{"compound": "wolframite indium niobate", "system": "Bi replacing In, substituted fraction x = 1/4", "method": "HSE06", "cell parameter a [Å]": 4.925, "b-axis length [Å]": 5.817, "length of lattice vector c [Å]": 5.194, "avg. dopant–NN distance (6 neighbors) [Å]": 2.316, "volumetric strain based on volume per atom [%]": 3.191}
{"compound": "chromium monogermanide", "space_group": "P6/mmm", "system": "(10-10) face, slab thickness = 5.7 Å", "method": "LDA", "remark": "doubtful: it includes the strain energy of another functional's geometry", "surface energy σ [J/m2]": 2.40}